The band of the antisymmetric N-H stretch of NH2 bonded to Si (2 modes per cell) at the reacting site after the step N-H* + HfCl4 → N-HfCl3* + HCl on SiO2(101) (α-cristobalite, 4.9 NH2/nm²) (1.6 nm² per periodic cell) was studied in rev-vdW-DF2 (remark: one of several forms of this termination; the product may have lower forms), where its average length of the bonds undergoing the stretching vibration equals 1.024 angstrom.